## Cs2BaZrS4 (P-3m1)
DFT (PBEsol) results
density of states within about 0.2 eV of the Fermi level: 0.958 states/eV per atom

## lead metasilicate (PbSiO3) (No. 63)
PBE+D3(BJ) results
lowest optical phonon at the zone centre (negative if imaginary): 47.95 cm⁻¹

## sodium hydroxide (NaOH) (No. 57)
DFT (PBEsol) results
lattice constant a: 3.082 Å
lattice constant b: 5.983 Å
lattice constant c: 6.190 Å
density: 2.327 g/cm³
mean distance to the nearest neighbour: 1.435 Å
measured: NaOH (Cmcm): density = 2.03 g/cm³

## MoIr (R-3m), +4.5% biaxial strain in the (0001) plane
DFT (PBEsol) results
strain normal to the (0001) plane: -2.354 %

## C7 Si6 Sn1 (No. 160), +1% (0001) biaxial strain
GFN1-xTB (tight binding) results
mean electron mass: 0.73 m_e

## sodium zinc antimonide Na6ZnSb2 (No. 12)
DFT (PBEsol) results
density: 2.977 g/cm³
mean distance to the nearest neighbour: 3.001 Å
lattice constant a: 9.187 Å
lattice constant b: 5.307 Å
lattice constant c: 10.68 Å
β of the conventional cell: 106.9 °

## intermetallic Ag4PdCoSn2 (No. 6)
DFT (PBEsol) results
volume: 16.6 Å³/atom

## BST50 (BaSrTi2O6) (No. 25)
MACE-MPA-0 (machine-learned potential) results
volume: 12.9 Å³/atom